With r2SCAN with a full core hole, we obtain for an O atom (neighbours Zn at 1.90 Å (which has 4 O), In at 2.10 Å (6 O), In at 2.16 Å (6 O)) in amorphous In-Ga-Zn oxide (In:Ga:Zn = 5:1:6) (defect-free, quenched sample 2, 1 eV broadening, energy scale calibrated to ZnO's measured peak) (remark: such values missed their lab check; a learned potential made the glass) an onset of the O K-edge absorption (where the cross-section reaches 0.25 Mb) of 531.37 eV, a centroid of the O K-edge absorption (over 528 to 548 eV) of 538.23 eV, a peak energy of the O K-edge absorption (1st of 2 peaks) of 533.6 eV and a peak energy of the O K-edge absorption (2nd of 2 peaks) of 538.2 eV.
Calculations on bare GaN(10-10) with r2SCAN+rVV10 (remark: a thin slab's edges, which may be those of its other face) yield a valence band maximum relative to the vacuum level of -5.86 eV and a conduction band minimum relative to the vacuum level of -3.90 eV.
Calculations on the reaction O-H* + MoOCl4 → O-MoOCl3* + HCl at a full inhibitor layer of ethanol (bound by EtOH + OH* → C2H5O* + H2O; 3.4 per nm²), less one molecule per cell, on amorphous SiO2 with 4.1 OH per nm² (1.45 nm² cell, gas at 10 Pa) with transition-state theory on optB88-vdW//r2SCAN+rVV10 (remark: not checked against measurements; an unconfirmed saddle; one patch of a glass that a learned potential made; the slab has a lower form; with estimated vibrations) yield a Arrhenius activation energy of the reaction from the adsorbed state (400 °C) of 0.86 eV, a log10 of the rate constant of the reaction from the adsorbed state in s⁻¹ (400 °C) of 6.8, a log10 of the reverse rate constant in s⁻¹ (400 °C) of 10.2 and a log10 of the reaction probability per collision (400 °C) of -3.2.
With r²SCAN, we obtain for an O atom (bonded to 1 In, 1 Ga and 2 Zn at 1.97 to 2.21 Å) in InGaZnO₄ in the amorphous state (quenched sample no. 6, free of defects) (remark: such values missed their lab check; a learned potential made the glass) a quadrupole coupling C_Q of ¹⁷O of 1.46 MHz and a field-gradient asymmetry η of 0.49.
Calculations on N substituting for O (N_{O}) in monoclinic HfO₂ in No. 14 (global-minimum configuration found for each charge state) with DD-r2SCAN (remark: the supercell may bias an open shell's anisotropy; not checked against measurements) yield a slope of the formation energy with tensile biaxial strain in the (001) plane (charge +2, Fermi level at the valence band top) of -32 meV/% and a slope of the formation energy with tensile strain under uniaxial stress along [100] (charge +2, Fermi level at the valence band top) of 20 meV/%.
With r²SCAN, we obtain for Ni on Al's site in alpha-AlF3 in R-3c a distance from the Ni atom to its nearest neighbour, F (charge -1) of 1.96 Å and a displacement of the Ni atom from the lattice site (charge -1) of 0.00 Å.
Calculations on an overlayer of SiCl on Si-terminated MnP-type RhSi(011) (axes b < a < c) (slab cell with a surface area of 1.58 nm²) with r2SCAN+rVV10//rev-vdW-DF2 (remark: not checked against measurements) yield a mean formation energy per adsorbate (0.6 per nm², against SiH4(g), HCl(g) and H2(g)) of -1.57 eV, a mean formation energy per adsorbate (2.5 per nm², against SiH4(g), HCl(g) and H2(g)) of -1.90 eV, a mean formation energy per adsorbate (5.1 per nm², against SiH4(g), HCl(g) and H2(g)) of -1.86 eV, a mean formation energy per adsorbate (6.3 per nm², against SiH4(g), HCl(g) and H2(g)) of -1.73 eV, a mean formation energy per adsorbate (7.6 per nm², against SiH4(g), HCl(g) and H2(g)) of -1.65 eV and a mean formation energy per adsorbate (10.1 per nm², against SiH4(g), HCl(g) and H2(g)) of -1.27 eV.
Calculations on gaseous ZnEt2(OH2)⁺ (doublet, cation of: aquadiethylzinc) with ωB97X-D3(BJ) yield a highest Hirshfeld spin population on one ethyl ligand of 0.65 and a Hirshfeld spin population on the aqua ligand of 0.0.
Calculations on the NiSi₂/Al₀.₆₇Sc₀.₃₃N/NiSi₂ stack in short circuit ((0001)-oriented wurtzite film, Si-terminated (111) electrodes) (8 cation planes thick, ordered alloy with zigzag chains of the rarer cation, fluorite-type NiSi2 strained to fit the film, abrupt single-domain model) with PBEsol on r2SCAN+rVV10 geometries (remark: the same calculation in HSE06 missed its lab check) yield an electron barrier (interface that the polarization points away from) of 0.94 eV, an electron barrier (interface that the polarization points toward) of 1.03 eV, a hole barrier (interface that the polarization points away from) of 1.87 eV and a hole barrier (interface that the polarization points toward) of 1.78 eV.
With rev-vdW-DF2//r2SCAN+rVV10, we obtain for the reaction HfCp(NMe2)3 → C11H22HfN3* + H* (by C-H scission; HfCp(NMe2)3 = (cyclopentadienyl)tris(dimethylamido)hafnium) at a full inhibitor layer of methanesulfonic acid (bound by MeSO3H → CH3SO3* + ½ H2; 5.7 per nm²), less one molecule per cell, on bare Ru(0001) (1.57 nm² cell) (remark: not checked against measurements; a product has no bond to the surface, and might desorb; the inhibitors move aside, over an unknown barrier) a reaction energy (from the separated reactants to the adsorbed products) of -0.84 eV.
Calculations on a Ga atom (bonded to 5 O at 1.86 to 2.01 Å) in Ga₂O₃ in the amorphous state (quenched sample no. 4, free of defects) with r2SCAN with semicore states (remark: such values missed their lab check; a learned potential made the glass; the sign means little, as η is near 1) yield a quadrupole coupling C_Q of ⁷¹Ga of -3.8 MHz.
Calculations on an ordered monolayer of the carboxylic acid C13H26O2 (R-COOH → RCOO* + H*, R = dodecyl, H* on a surface anion) on adsorbate-free monoclinic WO₃(001) surface (coverage 3.69 molecules nm⁻², 2 per surface cell) with rev-vdW-DF2 (remark: protons moved, so the layer isn't quite the equation's product) yield a number of gauche bonds in the tails of 0 per cell, a mean number of bonds to the surface of 1 per molecule and a mean bond length from the molecule's O to the surface's W of 2.23 Å.